Q: What does PBEsol give for a neutral N-site vacancy (V(N)) in tetragonal Ca2CoPtN [P4/mmm, tetragonal] (30-atom supercell, elemental reference states)?
A: The formation energy is 3.4 eV.

Q: What does LDA give for the hexagonal RuCo3(11-20) surface [P-6m2, hexagonal] (7.7 Å thick film)?
A: The DOS within ~0.2 eV of EF is 1.427 states/eV per atom, the electron spin polarization in an energy window around EF is -32.11 % and the maximum local spin moment is 1.784 Bohr magnetons.

Q: What does optB86b-vdW give for the trigonal In2GaN3(10-10) surface [P-3m1, trigonal] (8.3 Å thick film) (remark: doubtful: it includes the strain energy of another functional's geometry)?
A: The surface energy per unit area is 2.0 J/m².

Task: estimate the PBEsol result for the rhombohedral CdGaSbTe(11-20) surface [R3m, rhombohedral] (8.8 Å thick film).
Answer: EA 3.9 eV

Task: estimate the HSE06 result for the orthorhombic HfTiSe4(1 1 0) surface [Imma, orthorhombic] (7.7 Å thick film).
Answer: computed band gap 0.8 eV

Task: estimate the r2SCAN result for Re on the Nb site (Re(Nb)) in orthorhombic TiV2NbO8 [Cmm2, orthorhombic] (1-in-4 replacement).
Answer: cell parameter a 6.497 Å, lattice constant b 6.553 Å, c 5.903 Å, average nearest-neighbor distance at the 6-coordinate dopant site 1.946 Å and change in cell volume per atom -0.242 %

Q: What does PBEsol give for tetragonal Rh4PtGa5 [P4/mmm, tetragonal]?
A: The volume is 14 Å3/atom.

Q: What does r2SCAN give for AgGaTe2 [R3m] (remark: doubtful: the average over energy may be far from the value at the Fermi level itself, and can even change the other way)?
A: The DOS within ~0.4 eV of EF is 0.231 states/eV per atom.

Task: estimate the HISS+SOC result for the trigonal SrOs2O6(11-20) surface [P-31m, trigonal] (10.6 Å thick film) (remark: doubtful: the cells may differ in a second way, such as a distortion that only some of them made, so their differences needn't come from the stated change).
Answer: VBM depth below vacuum 5.0 eV

Q: What does HSE06 give for the baddeleyite-type TaNO(1 1 0) surface (7.0 Å thick film)?
A: The VBM depth below vacuum is 6.0 eV.

Task: estimate the r²SCAN+D3(BJ) result for orthorhombic ZrTaNbMoS8 [Pmm2, orthorhombic] (remark: doubtful: two programs disagree under rVV10).
Answer: DOS within ~0.4 eV of EF 0.364 states/eV per atom

Task: estimate the LDA result for monoclinic SrSbS2I [P2_1/m, monoclinic] (remark: doubtful: it includes the strain energy of another functional's geometry).
Answer: enthalpy of formation -1.2 eV atom⁻¹

Task: estimate the PET-OMat-S (machine-learned potential) result for Sc on the Hf site (Sc(Hf)) in tetragonal SrHfPt [P4/nmm, tetragonal] (1-in-8 replacement).
Answer: energy of substitution -0.2 eV

Q: What does HSE06 give for monoclinic Sc4GaAl3N8 [Cm, monoclinic]?
A: The computed largest gap near EF is 3.810 eV and the computed energy separation between the highest filled and lowest empty states is 3.810 eV.

Q: What does HSE06 give for a slab model of the (010) surface of Pt2B (around 8 angstroms thick, outermost platinum swapped out for gold)?
A: The DOS within ~0.2 eV of EF is 0.276 states/eV per atom.

Task: estimate the SOGGA result for a neutral Y interstitial (Y(i)) in Chevrel-phase YMo6S8 (30-atom supercell, elemental reference states) (remark: doubtful: it includes the strain energy of another functional's geometry).
Answer: formation energy -1.8 eV

Task: estimate the HSE06 result for a neutral Rh antisite on the Sb site (Rh(Sb)) (site 2 of 3) in tetragonal Sr2Rh3AgSb4 [P-4m2, tetragonal] (30-site supercell).
Answer: DOS within ~0.4 eV of EF 0.469 states/eV per atom

Q: What does r2SCAN give for the orthorhombic MgVO3(1 1 0) surface [Cmcm, orthorhombic] (4.7 Å thick film)?
A: The maximum local spin moment is 0.606 Bohr magnetons.

Q: What does vdW-DF-cx give for the (100) surface of Y2Rh2Zn [Immm] (10.2 Å film) (remark: doubtful)?
A: The DOS within ~0.2 eV of EF is 0.542 states/eV per atom.

Q: What does LDA give for O on the N site (O(N)) in trigonal Ti2N [P-3m1, trigonal] (1-in-9 replacement)?
A: The DOS within ~0.4 eV of EF is 0.806 states/eV per atom.

Q: What does SG4 give for monoclinic Pd3Cu2In [C2/m, monoclinic]?
A: The DOS within ~0.4 eV of EF is 0.308 states/eV per atom.

Q: What does r2SCAN give for orthorhombic Al5N2PAs2 [Imm2, orthorhombic]?
A: The DOS within ~0.4 eV of EF is 0.026 states/eV per atom.

Task: estimate the PET-MAD-S 1.6 (machine-learned potential) result for tetragonal ZrW4Mo5 [P4/mmm, tetragonal].
Answer: second-order elastic constant C44 75.90 GPa, Poisson's ratio from the Hill-averaged bulk and shear moduli 0.302, isotropic aggregate VP 4.871 km s⁻¹, polycrystalline shear wave velocity 2.595 km s⁻¹ and Debye temperature derived from elastic moduli 339.3 K

Task: estimate the r2SCAN result for Zr on the Sr site (Zr(Sr)) in cubic BaSrMgTaO6 [F-43m, cubic] (1-in-4 replacement).
Answer: energy of substitution -4.2 eV